{"compound": "Mn solute atom at the Σ3 (111) symmetric tilt grain boundary about [1-10] in fcc Ir", "system": "Ir substitutional site, 2.2 Å off the boundary plane, 1 solute/0.77 nm²", "method": "r2SCAN meta-GGA", "remark": "this method missed its lab check", "impurity segregation energy with respect to the substitutional position in bulk Ir (negative = attractive) [eV]": -0.11}